Computed values

GeTeSe (space group I212121) / r2SCAN+rVV10 / net magnetic moment: 0.00 μB/atom
K2Co2HCl5 (space group Pmm2) / r2SCAN+U+rVV10 / calculated band gap: 2.81 eV
BaGa2Se4 (space group I422) / PBE / net magnetic moment: 0.00 μB/atom
Co2Mn2OS3 (space group C2) / r2SCAN / net magnetic moment: 0.50 μB/atom